First-principles data

compound	symmetry	system	method	remark	result
YPdAl5	No. 123	-	LDA	-	D(E) averaged from about 0.4 eV below to about 0.4 eV above E_F 0.323 states/eV per atom
Y6PtIn2	No. 189	Pt_i⁰, supercell of 27 atoms	HISS	-	D(E) averaged from about 0.4 eV below to about 0.4 eV above E_F 0.746 states/eV per atom
Hf3Pt2Ag3	No. 189	-	AM05	-	D(E) averaged from about 0.4 eV below to about 0.4 eV above E_F 0.542 states/eV per atom
ordered Pt3Ge1.5Si0.5	No. 12	Au_Pt (next to 3 Ge, 5 Pt and 2 Si), on 1 of 18 sublattice sites	LDA	-	D(E) averaged from about 0.4 eV below to about 0.4 eV above E_F 0.349 states/eV per atom
CrRu3	No. 44	Ru_Cr⁰, supercell of 36 atoms	r2SCAN+rVV10	-	D(E) averaged from about 0.4 eV below to about 0.4 eV above E_F 0.911 states/eV per atom
Co6NiCu3	P3m1	Pd substituting for Cu (site 1 of 3), 16.7% Pd	r²SCAN	-	D(E) averaged from about 0.4 eV below to about 0.4 eV above E_F 0.730 states/eV per atom; spin polarization near the Fermi level -61.45 %; net spin magnetization integrated over the cell 23.23 μ_B; maximum local spin moment 1.980 μ_B
Sr3Ag2Zn2P4	P-3m1	Te substituting for P (3-fold site), 1 in 12	HSE	-	D(E) averaged from about 0.4 eV below to about 0.4 eV above E_F 0.206 states/eV per atom
RuCu3Al8	No. 221	Si_Al, on 1 of 32 sublattice sites	HSE12s	-	D(E) averaged from about 0.4 eV below to about 0.4 eV above E_F 0.322 states/eV per atom
Pd5AgSe	No. 123	-	LDA	-	D(E) averaged from about 0.4 eV below to about 0.4 eV above E_F 0.580 states/eV per atom
Sc2Ir3Sn2	No. 160	V_Ir⁰ (site 3 of 3), supercell of 28 atoms	r²SCAN	-	D(E) averaged from about 0.4 eV below to about 0.4 eV above E_F 0.407 states/eV per atom
Sc3ZrO6	No. 11	V_O⁰ (site 2 of 6), supercell of 40 atoms	HSEsol	doubtful: the k-points may have missed a band edge, or a crossing of bands	D(E) averaged from about 0.4 eV below to about 0.4 eV above E_F 0.054 states/eV per atom
Sc8C5	C2/m	neutral C vacancy (site 2 of 3), 26-atom cell	GGA-PBEsol	-	D(E) averaged from about 0.4 eV below to about 0.4 eV above E_F 0.778 states/eV per atom
Ca2Zn3Al	No. 194	Au_Zn, on 1 of 18 sublattice sites	r²SCAN	-	D(E) averaged from about 0.4 eV below to about 0.4 eV above E_F 0.370 states/eV per atom
La2Rh3NiAs4	P-4m2	-	r²SCAN	-	D(E) averaged from about 0.4 eV below to about 0.4 eV above E_F 0.616 states/eV per atom
CaNiSb2	No. 129	V_Sb⁰ (4-fold site), supercell of 32 atoms	BLYP	-	D(E) averaged from about 0.4 eV below to about 0.4 eV above E_F 0.602 states/eV per atom
FeZn2Al6	No. 157	Li_Zn, on 1 of 12 sublattice sites	GGA-PBEsol	-	D(E) averaged from about 0.4 eV below to about 0.4 eV above E_F 0.446 states/eV per atom
ordered NbMoS3.5Se0.5	No. 156	V_S⁰ (site 7 of 7), supercell of 36 atoms	LDA	-	D(E) averaged from about 0.4 eV below to about 0.4 eV above E_F 0.389 states/eV per atom
Sc3CAs	No. 63	La_Sc (14-fold site), 8.33% La-doped	HSEsol	-	D(E) averaged from about 0.4 eV below to about 0.4 eV above E_F 0.568 states/eV per atom
Ag4Al3	No. 160	Ag_Al⁰ (site 2 of 3), supercell of 28 atoms	HSE12s	-	D(E) averaged from about 0.4 eV below to about 0.4 eV above E_F 0.250 states/eV per atom
Au12Cu3Zn	No. 123	In_Au (site 3 of 5), 8.33% In-doped	r2SCAN+SOC	-	D(E) averaged from about 0.4 eV below to about 0.4 eV above E_F 0.295 states/eV per atom
ordered SnS1.75Te0.25	No. 6	In_Sn (site 2 of 4), 12.5% In-doped	r2SCAN+D3(BJ)	doubtful: the average over energy may be far from the value at the Fermi level itself, and can even change the other way	D(E) averaged from about 0.4 eV below to about 0.4 eV above E_F 0.389 states/eV per atom
AgCuO2	No. 194	H_i⁰, supercell of 32 atoms	r2SCAN+rVV10	doubtful: the run may have ended in a false, metastable or unconverged electronic or spin state	D(E) averaged from about 0.4 eV below to about 0.4 eV above E_F 0.210 states/eV per atom; spin polarization near the Fermi level -11.53 %; net spin magnetization integrated over the cell 13.83 μ_B
L10 VIr	No. 123	-	SG4	-	D(E) averaged from about 0.4 eV below to about 0.4 eV above E_F 1.080 states/eV per atom
Y7TaIr6Au2	Imm2	far pair	r²SCAN	-	D(E) averaged from about 0.4 eV below to about 0.4 eV above E_F 0.551 states/eV per atom; pair interaction energy E_int (negative values indicate attraction) -0.390 eV